Simulation summary

According to rev-vdW-DF2, the reaction RuO(cymene)* → Ru(cymene)* + O* on Ru(10-15) precovered with 8.9 O per nm² (1.69 nm² cell, cymene: p-cymene) (remark: the layer has a lower arrangement that the search missed; the search may have missed a lower arrangement of the layer) has a Ru-O distance in the transition state (breaking bond) of 2.39 Å, a magnitude of the transition state's imaginary frequency (rigid slab) of 43 cm-1, a net Bader charge on the adsorbate in the transition state of -0.02 e and a zero-point correction to the forward barrier of 0.00 eV.

At the rev-vdW-DF2 level, the RuO3(OH)* fragmentation step giving RuO3* + OH* on a RuAl(110) slab with an Al/Ru mixed termination (remark: further bonds break past the saddle) shows a Ru-O distance in the transition state (breaking bond) of 2.78 Å, a magnitude of the transition state's imaginary frequency (rigid slab) of 108 cm-1, a net Bader charge on the adsorbate in the transition state of -4.35 e and a zero-point correction to the forward barrier of -0.03 eV.